thermal ALD of Rh on Rh(211) from Rh(acac)(CO)2, then O3, then H2, doses: 10 Pa for 2 s then 100 Pa for 10 s then 100 Pa for 10 s, with 5 s purges, acac: acetylacetonate by a mean-field microkinetic model on optB88-vdW//rev-vdW-DF2 (worse than guessing on published processes) (remark: this model missed its lab check; every site acts as a step edge in the model; the precursor already loosens a ligand as it lands; the model has no sink for the precursor's carbon, so any that stays limits growth; saturation is unsure, as dense layers rebuild the surface; self-limited growth) => net number of Rh atoms deposited per unit area per cycle at 100 °C 2.3 atoms/nm², net number of Rh atoms deposited per unit area per cycle at 200 °C 3.8 atoms/nm², net number of Rh atoms deposited per unit area per cycle at 300 °C 3.8 atoms/nm², net number of Rh atoms deposited per unit area per cycle at 400 °C 4.3 atoms/nm²
thermally driven atomic layer deposition of RhSi on RhSi(011) (MnP prototype, b < a < c, Si termination) with the Rh(CH2CHCH2)(CO)2 half-cycle followed by the SiH2I2 half-cycle, doses: 10 Pa for 2 s then 100 Pa for 10 s, with 5 s purges by a mean-field microkinetic model on optB88-vdW//rev-vdW-DF2 (worse than guessing on published processes) (remark: this model missed its lab check; growth from the precursor alone may be false; the model has no sink for the precursor's carbon, so any that stays limits growth; self-limited growth) => net number of Rh atoms deposited per unit area per cycle at 200 °C 5.4 atoms/nm², net number of Si atoms deposited per unit area per cycle at 200 °C 7.1 atoms/nm²